{"compound": "monoclinic In4GaSn", "space_group": "#12", "method": "r²SCAN", "ρ × λ (worst axis) [×10⁻¹⁶ Ω m²]": 17.4}
{"compound": "monoclinic Cr2TaS6", "space_group": "#12", "method": "r²SCAN+rVV10", "Cr-3d N(EF) per eV per Cr atom": 0.40, "Ta-5d N(EF) per eV per Ta atom": 0.19, "S-3p N(EF) per eV per S atom": 0.27}
{"compound": "monoclinic SmCoB5O10", "space_group": "#14", "method": "HSE", "remark": "4f levels left out", "calculated direct band gap [eV]": 5.02}
{"compound": "tetragonal Sr2Au4Zn3Si", "space_group": "#115", "method": "r²SCAN", "hyperbolic bandwidth [eV]": 0.00, "⟨ε2^inter⟩ (800–2500 nm)": 47}
{"compound": "tetragonal MgZr2Sn", "space_group": "#123", "method": "r²SCAN", "zz component of the Mg electric-field-gradient tensor in its principal axis system [×10²¹ V/m²]": -2.33, "EFG asymmetry parameter η at the Mg site": 0.00, "Mg quadrupolar coupling magnitude [MHz]": 11.2, "maximum magnesium nuclear quadrupole resonance (NQR) frequency [MHz]": 3.36, "zz component of the Zr electric-field-gradient tensor in its principal axis system [×10²¹ V/m²]": -5.18, "EFG asymmetry parameter η at the Zr site": 0.90}
{"compound": "monoclinic La2HgOsO8", "space_group": "#12", "method": "r²SCAN", "distance between the nearest osmium and oxygen atoms [angstrom]": 1.84, "distance between the nearest mercury and oxygen atoms [angstrom]": 1.97, "distance between the nearest lanthanum and oxygen atoms [angstrom]": 2.33}
{"compound": "Ce3PrPm2N6", "space_group": "C2/m", "method": "r²SCAN", "average QTAIM atomic volume of Ce [Å3]": 17.7, "average QTAIM atomic volume of Pr [Å3]": 18.6, "average QTAIM atomic volume of Pm [Å3]": 17.4, "average QTAIM atomic volume of N [Å3]": 15.3}
{"compound": "monoclinic HgBF4", "space_group": "#12", "method": "r²SCAN+rVV10", "calculated band gap [eV]": 3.36}